Computed values

Q: What does PBE0-D3(BJ)//ωB97X-D3(BJ) give for the gas-phase dissociative electron attachment e⁻ + Co(acac) → Co⁻ + acac (acac: acetylacetonato) (remark: not checked against measurements)?
A: The thermochemical threshold energy at 0 K is 2.80 eV.